Calculated properties

We ran hybrid DFT (HSE06) on the TlPS3(1 1 0) surface (Immm, No. 71) (film 5.1 angstroms in thickness) and found that its ionisation energy is 6.30 eV.
We ran HSE06+D3(BJ) on Nb incorporated on the Ta sublattice in HfZrTaSe6 (P3m1, No. 156) (substitution level 1/4) (remark: doubtful: it includes the strain energy of another functional's geometry) and found that its substitutional energy is -0.06 eV.